First-principles data

Crystal  Space group  Case  Method  Remark  Result
Mn diffusion along the (11-22)[1-100] symmetric tilt grain boundary in hcp Ru  -  -  DFT-PBEsol  the same calculation in r2SCAN missed its lab check  solute segregation energy from the preferred site in bulk ruthenium (negative for binding) 0.02 eV
vapor-phase oxidative addition (OA) step Mo(C₆H₆)(CO)₂ + Si₂H₆ → Mo(C₆H₆)(SiH₃)₂(CO)₂  -  -  ωB97X-D3(BJ)  the path may end in a higher isomer of the product  product Si-Si distance (bond broken in the reaction) 4.60 Å; MBO of the cleaved Si–Si bond in the product 0.00; length of the newly formed Mo–Si bond in the product 2.52 Å; Mayer's bond order for the new molybdenum-silicon bond in the reaction product 0.81; partial charge on the product's molybdenum atom (Hirshfeld scheme) 0.20 e
adsorbate-free Al(111) surface  -  ordered monolayer of the phosphonic acid C6H7O3P (R-PO(OH)2 → RPO3* + H2, R = phenyl), 2-molecule cell, 4.84 molecules/nm²  r²SCAN+rVV10 on rev-vdW-DF2 geometries  this kind of calculation missed its lab check; such changes were mostly too negative; a thicker slab binds a little more weakly; the molecules pull a cation off the surface, and may etch it  overlayer-induced change in work function ΔW -1.88 eV
Al₂Sc  Fd3̄m  freestanding (100) thin film (t = 0.69 nm), 7 atomic layers, Al-terminated on both faces, 300 K, current along the less conductive in-plane <110> axis, projected onto atomic spheres  DFT-r2SCAN  the relaxation wasn't fully converged; magnetic here, unlike the bulk, perhaps spuriously; functionals differ widely on its moments  layer-resolved ballistic conductance fraction (layer 1 from the top, Al plane) 9.0 %; layer-resolved ballistic conductance fraction (layer 2 from the top, Sc plane) 21.1 %; layer-resolved ballistic conductance fraction (layer 3 from the top, Al plane) 5.1 %; layer-resolved ballistic conductance fraction (layer 4 from the top, Sc plane) 25.6 %; layer-resolved ballistic conductance fraction (layer 5 from the top, Al plane) 5.0 %; layer-resolved ballistic conductance fraction (layer 6 from the top, Sc plane) 27.4 %
Cl diffusion along the Σ13 (510)[001] symmetric tilt grain boundary in fcc Cu  -  -  RPBE  the same calculation in r2SCAN missed its lab check  solute segregation energy from the preferred site in bulk copper (negative for binding) -1.47 eV
initially bare Ir(111), after adsorbing 7.9 O per nm²  -  reaction O(g) → O(surface), 0.76 nm² cell  RPBE//r²SCAN+rVV10  r2SCAN+rVV10 missed its lab check  mean ΔE_rxn from zero up to this coverage -4.10 eV
a shorted capacitor of wurtzite Al0.67Sc0.33N (0001) between Mo(110) electrodes  -  8 cation planes thick, ordered alloy with zigzag chains of the rarer cation, bcc Mo strained to fit the film, abrupt single-domain model, with Ta in place of the metal of the electrode's first plane at its top interface, polarized toward the top interface, planes counted from the interface that the polarization points away from  r²SCAN+rVV10  not checked against measurements  g(EF) for cation layer 1 0.041 per eV per cation; g(EF) for cation layer 2 0.0043 per eV per cation; g(EF) for cation layer 3 0.00055 per eV per cation; g(EF) for cation layer 4 7.9e-05 per eV per cation; g(EF) for cation layer 5 0.00018 per eV per cation; g(EF) for cation layer 6 0.00084 per eV per cation
the gas-phase silylation MoF5 + SiHCl3 → Mo(SiCl3)F4 + HF  -  -  ωB97X-D3(BJ)  -  r(Mo–F) of the reacting bond in the first reactant 1.81 Å; MBO(Mo–F) for the reacting bond in the first reactant 0.96; q(Mo) (Hirshfeld, reactant 1) 1.08 e; H–Si interatomic distance for the bond undergoing reaction in the second reactant 1.47 Å; BO_Mayer(H–Si) of the reacting bond in reactant 2 0.94
hydrolysis of the Ge–Si bond in the SiGe cluster model Ge(SiH₃)(OH)₂-SiH₃ by H2O in aqueous solution  -  without additional explicit water molecules, etchant 1 mol L⁻¹, direct path (no adduct)  LC-ωPBE-D3(BJ)/SMD//B3LYP-D4  this method missed its lab check; the change with temperature is unreliable; ωB97M-V's barriers for Ge and SiGe are far above those from measured etch rates  base-10 logarithm of the per-bond Eyring rate (s⁻¹) in neat water at 80 °C -16.7; base-10 logarithm of the per-bond Eyring rate (s⁻¹) in neat water at 160 °C -12.1
amorphous phase of In-Ga-Zn-O with 3:1:1 cation stoichiometry  -  O atom (bonded to 3 In; 2.77 Å from the defect) at interstitial H (charge +1; as a hydroxyl; nearest metals In at 2.3 Å, In at 2.6 Å, In at 2.7 Å, In at 2.9 Å and In at 3.3 Å)  DFT-r2SCAN  not checked against measurements; a learned potential made the glass; includes a lasting rearrangement of the glass; without the cell's charged background, about 0.2 eV higher per unit of positive charge; with the core hole its sign may differ  initial-state O 1s core-level binding energy shift relative to the O average in the defect-free film -0.94 eV; change in the atom's initial-state O 1s binding energy on introducing the defect -0.35 eV
borosilicate glass with four B to 15 Si (modelled as Si30B8O72)  -  one H2O molecule  r²SCAN+rVV10  not checked against measurements; the glass is a bond-switching model  solution energy E_sol at the lowest-energy site (gas-phase reference, negative = bound, median over 5 simulation cells) -0.59 eV; dissolution energy at the most favorable site including zero-point energy (referenced to the free gas, negative for binding, median across 5 cells) -0.45 eV
amorphous SnO2  -  reaction Sn-O + H2O → Sn-OH + H-O of one molecule with one Sn-O bond, at one 2.04 Å bond picked as typical, with the attacked Sn bonded to 7 O, and the leaving O to 3 Sn at angles of 109° and 133° to the bond  PBE0-D3(BJ) on r²SCAN+rVV10 geometries  a learned potential made the glass  calculated supercell bandgap at the Γ point prior to insertion of the molecule 2.87 eV; calculated reactant-state energy gap of the cell at the Gamma point (molecule alongside) 2.86 eV; calculated HOMO–LUMO gap of the transition-state cell at Γ 2.86 eV; calculated Γ-point band gap of the product supercell 2.74 eV
amorphous phase of In-Ga-Zn-O with 1:3:2 cation stoichiometry  -  O atom (bonded to 1 In, 1 Ga and 1 Zn; to 2 In and 2 Zn without the defect; 2.77 Å from the defect) at interstitial H (charge -1; as a hydroxyl; nearest metals Zn at 2.4 Å, Ga at 2.4 Å, In at 2.7 Å, Zn at 2.8 Å and Zn at 2.8 Å)  HSE06 on r²SCAN geometries  such values missed their lab check; a learned potential made the glass; metals trap two of the electrons, and in HSE06 such forms are almost never as stable as charge +1  ¹⁷O quadrupole coupling constant (C_Q) 4.25 MHz
gaseous RuOCl  -  name: chlorooxoruthenium  G0W0@ωB97X-D3(BJ)//ωB97X-D3(BJ)  not checked against measurements; a ground state's spin is unsure  BE of occupied level 7 (levels counted from the highest, degeneracies grouped) 11.9 eV; BE of occupied level 8 (levels counted from the highest, degeneracies grouped) 12.2 eV; BE of occupied level 9 (levels counted from the highest, degeneracies grouped) 12.6 eV; BE of occupied level 10 (levels counted from the highest, degeneracies grouped) 13.0 eV; BE of occupied level 11 (levels counted from the highest, degeneracies grouped) 13.2 eV; BE of occupied level 12 (levels counted from the highest, degeneracies grouped) 13.7 eV
bare Rh(111)  -  reaction SiMe3* → SiMe2* + Me* (further dissociation; following SiMe3(NMe2) → SiMe3* + NMe2*; the grafted Si is bonded to one Rh of the surface), 0.99 nm² cell  rev-vdW-DF2//r²SCAN+rVV10  not checked against measurements; its electronic state is in doubt; r2SCAN+rVV10's magnetism here may be an artefact  reaction energy, E(products) − E(reactants) -0.11 eV; best-site reaction energy to the product, among the sites sampled -0.21 eV
B diffusion along the coincidence interface of Cu(111) with Ti-terminated TiN(111)  -  matched at 4:3 surface cells, rotated by 30°, TiN strained by -2.4% and -2.4%  DFT-PBEsol  the same calculation in r2SCAN missed its lab check; an idealized interface  relative stability of substitutional B (energy above the lowest-energy B state there) 0.29 eV; ΔE(B_i) relative to the most stable B state there 0.00 eV
Mg-substituted wurtzite BeO (4.17% cation-site substitution)  -  fully relaxed, one Be₄₆Mg₂O₄₈ SQS, uniform switching through the layered hexagonal (P6_3/mmc) structure  HSE06 on r²SCAN+rVV10 geometries  -  calculated VBM–CBM gap (at the transition state) 7.60 eV
a 4-atom Zn cluster on bare TiN(100)  -  lowest heaped or upright form  r²SCAN+rVV10  -  minimum Zn-Zn interatomic distance in the cluster 2.45 Å; distance to the nearest surface N atom 2.15 Å; total Bader charge of the cluster -0.24 e; net spin magnetization of the cluster by Hirshfeld partitioning 0.0 μB; energy to detach the cluster from the support with its shape held frozen (positive if bound) 1.94 eV
bilayer GaS (parallel, AbbA BccB stacking)  -  at 4 GPa vertical pressure, sites listed from the bottom up, capitals for anions  DFT (LDA)  not checked against measurements  VB edge position relative to E_vac on the upper side -5.821 eV; conduction band edge Ec relative to the vacuum level on the upper side -4.168 eV
hexagonal La2O3  P-3m1  interstitial Br, in the lowest form on its migration path  DFT-r2SCAN  not checked against measurements  relaxation volume for q = -1, EF at the VBM 44.1 Å^3; defect relaxation volume in charge state -1 at EF = E_CBM 43.8 Å^3
Al₃Zr  I4/mmm  freestanding [100]-oriented nanowire, 0.62 nm in diameter,, D0₂₃ structure, repeat unit Al₅Zr₂ (7 atoms)  DFT-r2SCAN  magnetic here, unlike the bulk, perhaps spuriously  average bond length change upon relaxation from the ideal cut -2.6 %; maximum transverse internuclear separation d_max in the wire 4.3 Å
ZB InP  -  hydrogen–oxygen defect pair (Hᵢ–O_P), charge +2, Cs symmetry, atom: the defect's O, with 1 H and 2 In as neighbours  DFT-r2SCAN  the structure may be metastable in r2SCAN  highest local vibrational mode (LVM) frequency with only this atom allowed to move 896 cm^-1; second-highest vibrational wavenumber from the single-atom partial Hessian (all other atoms frozen) 340 cm^-1; single-atom vibrational frequency in the softest direction with all other atoms frozen 216 cm^-1
Ge-I  -  oxygen–phosphorus defect pair (Oᵢ–P_Ge), at the measured lattice, charge +1, Cs symmetry, local vibrational mode: the 3rd highest of 4  DFT-HSE06  -  harmonic frequency calculated in the 64-atom host supercell with one k-point 389 cm^-1
C54 TiSi₂(001)/3C-SiC(111) (Si-terminated) coincidence interface with Ru at a substitutional Si site  -  solute coverage of one atom per 0.59 nm², surface unit cells matched 3:7, relative rotation 10.7°, 1.6% and 1% strain on SiC, a < b < c setting  RPBE  not checked against measurements; an idealized interface, with no sites tried inside the SiC  solute segregation energy to the energetically preferred site from a substitutional site in bulk TiSi₂ (negative if bound) -3.10 eV
gaseous CoCl2(PMe3)  -  name: dichloro(trimethylphosphine)cobalt  G0W0@ωB97X-D3(BJ)//ωB97X-D3(BJ)  not checked against measurements  BE of occupied level 7 (levels counted from the highest, degeneracies grouped) 10.8 eV; BE of occupied level 8 (levels counted from the highest, degeneracies grouped) 10.9 eV; BE of occupied level 9 (levels counted from the highest, degeneracies grouped) 11.0 eV; BE of occupied level 10 (levels counted from the highest, degeneracies grouped) 11.0 eV; BE of occupied level 11 (levels counted from the highest, degeneracies grouped) 11.2 eV; BE of occupied level 12 (levels counted from the highest, degeneracies grouped) 11.4 eV
α-quartz SiO2(10-10) with 7.6 vicinal silanols per nm², after adsorbing 6.1 HF per nm²  -  simulation cell with a 1.31 nm² cross-section parallel to the surface  r²SCAN+rVV10  -  broken back-bond count per simulation cell 0
zinc blende GaP  -  germanium interstitial (Geᵢ), in the most stable geometry along its diffusion pathway  DFT-PBEsol  a rival form or path lies close; not checked against measurements  relaxation volume for q = +2, EF at the VBM 25.1 Å^3; defect relaxation volume in charge state +2 at EF = E_CBM 18.3 Å^3
one Cs atom on free-standing monolayer 1T-TiS2 with one S vacancy in the upper face  -  where it lands from below  r²SCAN+rVV10  -  electrons lost by Cs according to Bader charge analysis 0.90 e; local magnetic moment on the Cs atom from Hirshfeld partitioning 0.00 μB; spin moment of the whole cell (N↑ − N↓) 3 μB; shortest Cs–S interatomic distance 3.37 Å
bulk BP (F-43m) in which Ge substitutes for 3.12% of the P (N_Ge = 1.3×10²¹ cm⁻³)  -  non-SOC calculation, ordered array of neutral impurities, host at its undoped r2SCAN lattice constants  LAK on r²SCAN geometries  the same calculation in HSE06 missed its lab check  optical (conductivity) effective mass of holes 0.437 m_0; unscreened Drude plasma energy 2.06 eV
zinc blende GeSi  -  substitutional chromium on the germanium site (Cr_Ge), ordered cell, defect charge -1, 2S = 3, no phonon scattering by free carriers  r²SCAN + T-matrix and Boltzmann transport  this method missed its lab check on dopants that give free carriers; leaves out scattering by the defect's spin or reorientation; rough, as its electronic state depends on the k-points; the real, disordered material conducts heat much less well  lattice contribution to the thermal conductivity at 300 K with 1 × 10¹⁷ defects per cm³ 124 W/mK; lattice component of the thermal conductivity at 300 K with 1 × 10¹⁸ defects per cm³ 109 W/mK; lattice heat conductivity for 1 × 10¹⁹ defects per cubic centimeter at 300 K 70.2 W/mK; 300 K lattice thermal conductivity at a defect density of 1E20 cm-3 25.5 W/mK; 300 K lattice thermal conductivity at a defect density of 1E21 cm-3 6.44 W/mK
insertion Si(CH₃)₄(g) + SiF₂(g) → CH₃Si(CH₃)₂SiF₂CH₃(g)  -  -  transition-state theory with Eckart tunneling on r²SCAN-D4//ωB97X-D3(BJ)  the same calculation in ωB97M-V missed its lab check on rates; may be far slower at low pressure  log10(k∞/cm³ molecule⁻¹ s⁻¹) at 100 °C -30.0; log10(k∞/cm³ molecule⁻¹ s⁻¹) at 200 °C -26.8; log10(k∞/cm³ molecule⁻¹ s⁻¹) at 300 °C -24.6; log10(k∞/cm³ molecule⁻¹ s⁻¹) at 400 °C -23.1
amorphous phase of In-Ga-Zn-O with 1:2:1 cation stoichiometry  -  O atom (bonded to 2 In, 1 Ga and 1 Zn; 2.23 Å from the defect) at interstitial H (charge -1; as a hydroxyl; nearest metals Zn at 2.2 Å, Ga at 2.2 Å, In at 2.7 Å, Zn at 2.8 Å and Ga at 3.1 Å)  HSE06 on r²SCAN geometries  such values missed their lab check; a learned potential made the glass; metals trap two of the electrons, and in HSE06 such forms are almost never as stable as charge +1; the sign means little, as η is near 1  ¹⁷O quadrupole coupling constant (C_Q) 2.55 MHz